First-principles data

crystal & space group & case & functional & remark & result \\
\hline
B1 CaO & - & (110) face, 13.7 Å film & PBE & - & mean nearest-neighbor separation 2.320 Å; height difference between the highest and lowest nuclei in the film 11.73 Å; min. internuclear distance 2.265 Å \\
CrTiZrN$_3$ (chromium titanium zirconium nitride) & Imm2 & (010) face, 6.6 Å film & PBE & - & mean nearest-neighbor separation 2.097 Å; height difference between the highest and lowest nuclei in the film 4.488 Å; min. internuclear distance 2.021 Å \\
Ag-Cu-Al compound AgCuAl & C2/m & (100) face, 19.7 Å film & PBEsol & - & mean nearest-neighbor separation 2.627 Å; height difference between the highest and lowest nuclei in the film 17.82 Å; min. internuclear distance 2.537 Å \\
W-Ni compound WNi & P4/mmm & (101) face, 10.8 Å film & PBEsol & - & mean nearest-neighbor separation 2.579 Å; height difference between the highest and lowest nuclei in the film 8.528 Å; min. internuclear distance 2.565 Å \\
FeNiB$_2$ (iron nickel boride) & Pmc2$_1$ & (010) face, 3.9 Å film & PBEsol & doubtful & mean nearest-neighbor separation 1.862 Å; height difference between the highest and lowest nuclei in the film 2.663 Å; min. internuclear distance 1.717 Å \\
zinc-blende MgSe & F-43m & (110) surface, 10.5 Å film & r²SCAN & - & mean nearest-neighbor separation 2.524 Å; height difference between the highest and lowest nuclei in the film 8.640 Å; min. internuclear distance 2.484 Å \\
SrPtSi & P213 & (001) surface, 6.5 Å film & PBEsol & - & mean nearest-neighbor separation 2.542 Å; height difference between the highest and lowest nuclei in the film 5.050 Å; min. internuclear distance 2.278 Å \\
As & Cmce & sheet, 1 layer & PBE+D3(BJ) & - & mean nearest-neighbor separation 2.474 Å; out-of-plane distance between the outermost atoms 2.414 Å; lattice parameter a 3.713 Å; b 4.473 Å \\